compound	case	method	remark	result
isolated slab with 8 metal-atom layers built from bulk P42/nmc Hf0.5Zr0.5O2 in the (100) orientation	indexed on a 3.6 × 3.6 × 5.2 Å cell, Hf and Zr in alternate planes, 2×1 cell, bare	r²SCAN+rVV10	not checked against measurements; it may have no barrier to the lower form; only metastable	cation layer 1–2 spacing (numbering from the higher-E_vac side) 1.611 Å; cation layer 2–3 spacing (numbering from the higher-E_vac side) 1.932 Å; cation layer 3–4 spacing (numbering from the higher-E_vac side) 1.770 Å; cation layer 4–5 spacing (numbering from the higher-E_vac side) 1.846 Å; cation layer 5–6 spacing (numbering from the higher-E_vac side) 1.762 Å; cation layer 6–7 spacing (numbering from the higher-E_vac side) 1.937 Å
a free-standing (101) film of 3 cation layers cut from non-polar orthorhombic (Pbcn) HfO2	indexed on a 4.9 × 5.7 × 5.2 Å cell, bare	r²SCAN+rVV10	not checked against measurements; the film left that phase as it relaxed, and what it became depends on the search	out-of-plane distance between metal-ion layers 1 and 2, numbered from each free surface and averaged over the two 1.666 Å
freestanding (01-12)-oriented α-Al2O3 (corundum structure, R-3c) film 14 cation layers thick	indexed on a 4.8 × 4.8 × 13.0 Å cell, bare	r²SCAN+rVV10	not checked against measurements	out-of-plane distance between metal-ion layers 1 and 2, numbered from each free surface and averaged over the two 1.277 Å; out-of-plane distance between metal-ion layers 2 and 3, numbered from each free surface and averaged over the two 2.116 Å; out-of-plane distance between metal-ion layers 3 and 4, numbered from each free surface and averaged over the two 1.400 Å; out-of-plane distance between metal-ion layers 4 and 5, numbered from each free surface and averaged over the two 2.059 Å; out-of-plane distance between metal-ion layers 5 and 6, numbered from each free surface and averaged over the two 1.415 Å; out-of-plane distance between metal-ion layers 6 and 7, numbered from each free surface and averaged over the two 2.058 Å
unsupported 6-cation-layer (001) slab cleaved from ferroelectric o-ZrO2 (Pca21)	polar axis c, 1×2 cell, with 1 × (OH⁻ added on the positive face and H⁺ added on the negative face) per 53 Å² cell	r²SCAN+rVV10	not checked against measurements	interlayer separation Δz between cation planes 1 and 2 (plane 1 at the positive polar surface) 2.483 Å; interlayer separation Δz between cation planes 2 and 3 (plane 1 at the positive polar surface) 2.588 Å; interlayer separation Δz between cation planes 3 and 4 (plane 1 at the positive polar surface) 2.552 Å; interlayer separation Δz between cation planes 4 and 5 (plane 1 at the positive polar surface) 2.595 Å; interlayer separation Δz between cation planes 5 and 6 (plane 1 at the positive polar surface) 2.542 Å